DD-PBE0 on HSE06 geometries predicts that C on O's site next to Mg on Si's site in α-quartz SiO2 in P3221 (charge 0, spin 1, about C1 symmetry, nucleus: O with 1 C at 1.35 Å, 1 Si at 1.69 Å and 1 Mg at 2.13 Å, 1.35 Å from the atom with the most spin) (remark: the ground state is unsure) has a ¹⁷O isotropic hyperfine coupling constant of -10.4 MHz, a ¹⁷O anisotropic hfi parameter (A∥ − a)/2 of 8.08 MHz, a quadrupolar coupling constant χ of oxygen-17 of -8.86 MHz and a N↑ − N↓ in the atom's Voronoi cell of 0.167 electrons.